First-principles data

| Compound | Symmetry | Case | Theory | Remark | Result |
|---|---|---|---|---|---|
| polar orthorhombic (Pca21) HfO2 with Sr on 3.12% of the cation sites and Nb on 6.25% of the cation sites | - | stress-free, one quasi-random Hf29Nb2SrO64 cell | r2SCAN | not checked against measurements | mean optical permittivity 4.80 |
| bare hexagonal La2O3(0001) | - | surface O atom (bonded to O and 3 La; 2.3 Å below the adsorbate-free surface's top heavy atom; one of 2 alike) beside reacted H2O2 (split into 2 × OH (on La)), coverage 0.83 per nm² | r2SCAN on r2SCAN+rVV10 geometries | other products may be lower | Bader charge of O (ground state) -0.75 e; range of the initial-state O 1s shifts over the like atoms (highest less lowest) 0.06 eV |
| amorphous phase of In-Ga-Zn-O with 5:1:6 cation stoichiometry | - | O atom (bonded to 1 In and 3 Zn at 1.94 to 2.22 Å), quenched, defect-free, sample ID 5 | HSE06 on r2SCAN geometries | such values missed their lab check; a learned potential made the glass | quadrupole coupling C_Q of ¹⁷O 1.36 MHz |
| (010) β-Ga2O3 hydroxylated to 5.8 bridging and 5.8 terminal OH/nm² | - | surface Ga atom (bonded to 5 O, and to O of the adsorbate; 1.8 Å below the adsorbate-free surface's top heavy atom) beside the adsorbed product of the step O-GaEt2* + H2O → O-GaEt(OH)* + C2H6 (earlier: GaEt3 binds at O-H and loses Et as C2H6), at a coverage of 0.73/nm² | r2SCAN ΔSCF on r2SCAN+rVV10 geometries | its lab check passed, but had no case like this; the product may have lower forms | core-level Ga 2p3/2 binding-energy shift (relative to the substrate's own line) -0.19 eV; initial-state part of the Ga 2p3/2 shift (relative to the substrate's own line) -0.44 eV; final-state (screening) part of the Ga 2p3/2 shift (relative to the substrate's own line) 0.25 eV |
| initially clean Ge(100)-p(2×2) (asymmetric dimers) with 4.7 F/nm² added | - | recoil ejection of F from the surface, outermost F atom with 1 F-Ge bond to the surface, 5.18 eV recoil along the outward surface normal, 1.28 nm² cell, 0 K, single trajectory | r2SCAN molecular dynamics | - | greatest force pulling the F back 3.43 eV/Å; rise of the F at the greatest force 0.53 Å; angle of its flight from the normal (as the F comes clear) 20 degrees; kinetic energy of its lateral motion (as the F comes clear) 0.07 eV; kinetic energy of the slab (as the F comes clear) 0.17 eV; largest displacement in the slab (as the F comes clear) 0.42 Å |
| WO3 | P2_1/c | Ba_W center, each chemical potential set to the energy per atom of the pure element | r2SCAN with HSE06 band edges | not converged with the cell's size; not checked against measurements | formation energy with Fermi level in mid gap 6.57 eV; most stable charge with Fermi level in mid gap 0.00 e |
| Bi/1T-PtSe2 monolayer (single adatom) | - | - | transition-state theory on PBEsol with r2SCAN+rVV10's prefactor | the same calculation in r2SCAN+rVV10 missed its lab check on barriers; a closer site of lower spin may have been missed; assumes that the spin changes freely along the path; only a scale, as the barrier is under 3 kT | rate per path of hopping in the easiest direction (400 °C) 2.5e+11 s⁻¹ |
| Bi_5 cluster on clean Si-Co-Si-trilayer-terminated CoSi2(111) | - | not reacted with the substrate | RPBE | the same calculation in r2SCAN+rVV10 missed its lab check; a larger cell may hold a lower, longer shape | energy of the heaped or upright form less the flat-lying form 0.28 eV |
| monoclinic HfO2 | P21/c | C on O's site next to a vacancy of O, on the O site with 4 Hf neighbours at a mean 2.20 Å and the O site with 3 Hf neighbours at a mean 2.08 Å, net spin 0 μB at charge 0 and 1 μB at charge -1 | DD-r2SCAN | such barriers missed their lab check, and real ones can be far lower | classical capture barrier from the configuration-coordinate curves (electron capture at charge 0) 0.08 eV; Marcus capture barrier (electron capture at charge 0) 0.06 eV |
| otherwise H-terminated Si(110) | - | band of the rock of GeH3 bonded to Ge (mixed with the motion of the slab's own bonds; one mode per cell) at the reacting site after the step Ge2H6(g) → Ge2H5* + H* (at two bonded surface atoms (bare Si and bare Si)), 1.3 nm² surface cell | r2SCAN+rVV10 | the product may have lower forms | harmonic wavenumber 449 cm-1 |
| interstitial H in amorphous In-Ga-Mg oxide (In:Ga:Mg = 1:1:1) | - | 154-atom sample no. 5 | r2SCAN + transition-state theory | a learned potential made the glass; the activation energy is too high, to judge by measurements on In-Ga-Zn oxides | log10 of the defect's diffusivity in cm²/s (at 100 °C, Fermi level at the conduction band minimum, with trapping at charge -1) -24.4; log10 of the defect's diffusivity in cm²/s (at 200 °C, Fermi level at the conduction band minimum, with trapping at charge -1) -19.2; log10 of the defect's diffusivity in cm²/s (at 300 °C, Fermi level at the conduction band minimum, with trapping at charge -1) -15.8; log10 of the defect's diffusivity in cm²/s (at 400 °C, Fermi level at the conduction band minimum, with trapping at charge -1) -13.5 |
| (101) face of α-cristobalite SiO2, hydroxylated with 4.9 single silanols per nm², then loaded with 4.9 HCl per nm² | - | one impact of a neutral 25 eV Ar atom, normal impact, aimed 0.1 Å from the top Si atom, perpendicular distances of the path 1.42 Å to Cl 2.3 Å above the top and 0.07 Å to H 0.8 Å above the top, slab temperature 0 K, depth zero at the host's highest atom, positive into the slab, negative above | r2SCAN molecular dynamics | the total energy wasn't well conserved; one trajectory, not a mean | kinetic energy of the projectile (at 33.9 fs) 15.77 eV; kinetic energy of the projectile (at 41.4 fs) 13.61 eV; kinetic energy of the projectile (at 87.5 fs) 9.31 eV; kinetic energy of the projectile (at 161.7 fs) 0.42 eV; kinetic energy of the projectile (at 304.7 fs) 1.13 eV; kinetic energy of the projectile (at 443.7 fs) 0.50 eV |
| reaction Rh(EtCp)(chd)* → Rh(EtCp)* + chd* on Rh(211) | - | chd: 1,3-cyclohexadiene | r2SCAN+rVV10//rev-vdW-DF2 | the same calculation in rev-vdW-DF2 missed its lab check; an adsorbate's ring lies on the surface, and has nearly left its metal; DFT didn't follow the whole path; the slab's lower magnetic state isn't used | activation barrier from the adsorbed reactant 0.15 eV |
| short-circuited NiSi2(001)/ZrO2(001)/NiSi2(001) capacitor with a ferroelectric Pca2_1 film and Si-terminated electrodes | - | 8 cation layers thick, fluorite-type NiSi2 strained to match the film, abrupt interfaces, single domain, polarization relative to cubic fluorite | LDA on r2SCAN+rVV10 geometries | not checked against measurements; the electrode is strained by up to 5.8%; an electrode reconstructed | out-of-plane electric field in the film (negative if it opposes the polarization) 0.2 MV/cm |
| a-InZnO (In:Zn = 1:2) | - | O atom (of those within 4 Å) whose 1s level changes most at interstitial H (charge -1) | LAK on r2SCAN geometries | such values missed their lab check; a learned potential made the glass; some sites may ionize in a larger cell; some sites aren't minima in HSE06; some sites include a lasting rearrangement of the glass; most sites probably have a lower form | size of the quadrupole coupling C_Q of ¹⁷O (mean over 28 sites) 2.84 MHz; size of the quadrupole coupling C_Q of ¹⁷O (lowest of 28 sites) 1.05 MHz; size of the quadrupole coupling C_Q of ¹⁷O (highest of 28 sites) 5.68 MHz; scatter (1σ) of the size of the quadrupole coupling C_Q of ¹⁷O (over 28 sites) 1.23 MHz; size of the quadrupole coupling C_Q of ¹⁷O (mean over the 10 sites where it's bonded to 2 In and 2 Zn) 2.65 MHz; size of the quadrupole coupling C_Q of ¹⁷O (mean over the 3 sites where it's bonded to 3 In) 5.13 MHz |
| C | Fd-3m | Al_C–Mg_C complex, lowest-energy configuration for each charge state | r2SCAN | - | lowest principal value of the elastic dipole (positive if it expands the crystal) (charge +1, Fermi level at the valence band top) 33.3 eV; middle principal value of the elastic dipole (positive if it expands the crystal) (charge +1, Fermi level at the valence band top) 55.5 eV; highest principal value of the elastic dipole (positive if it expands the crystal) (charge +1, Fermi level at the valence band top) 55.5 eV |